Compound & Space group & System & Functional & Remark & Maximum zone-center phonon frequency (no LO-TO splitting) [cm-1] \\
\hline
B4PAsSb2 & R3m & - & DFT-LDA & without LO-TO splitting & 771 \\
AgBrCl & #11 & - & r²SCAN+D3(BJ) & without LO-TO splitting & 242 \\
MgSc$_{3}$Ag$_{2}$ & #123 & in the MgSc$_{3}$Pd$_{2}$ lattice & HSE06 hybrid DFT & without LO-TO splitting & 293 \\
MoAs$_{2}$ & #36 & - & GGA-PBEsol & without LO-TO splitting & 302 \\
Rb3WO3F3 & R3 & - & CHGNet 0.3.0 (machine-learned potential) & without LO-TO splitting & 868 \\
HfTi$_{2}$InC & #123 & - & GGA-PBEsol & without LO-TO splitting & 638 \\
Mg4SnSe2Te3 & R3m & +2% biaxial strain in the (0001) plane, other dimensions held & GGA-PBEsol & without LO-TO splitting & 273 \\
PtNi$_{3}$O$_{6}$ & #146 & +3% equibiaxial strain in (0001), other strain components zero & MACE-MPA-0 (machine-learned potential) & without LO-TO splitting & 526 \\